Computed values

Compound, Space group, Theory, Result
monoclinic Na2Ti5O11, C2/m, DFT-r2SCAN, high-frequency dielectric constant 4.86; wavenumber of the softest optical phonon 50 1/cm; ω_max(Γ) with LO–TO splitting 977 1/cm; frequency ω for in-phase motion of sodium and its periodic copies 135 1/cm
tetragonal lutetium oxybromide (LuOBr), P4/nmm, DFT-r2SCAN, high-frequency dielectric constant 3.85; lowest optical phonon frequency ω_opt(Γ) 58 1/cm; ω_max(Γ) with LO–TO splitting 594 1/cm; average frequency of the IR-active modes 65 1/cm
6H-barium germanate, P63/mmc, DFT-r2SCAN, high-frequency dielectric constant 4.46; lowest optical phonon frequency ω_opt(Γ) 76 1/cm; ω_max(Γ) with LO–TO splitting 713 1/cm; lowest polar transverse optical phonon frequency ωTO 154 1/cm; static birefringence 0.080
β-tantalum oxynitride, P21/c, DFT-r2SCAN, high-frequency dielectric constant 7.90; lowest optical phonon frequency ω_opt(Γ) 130 1/cm; ω_max(Γ) with LO–TO splitting 845 1/cm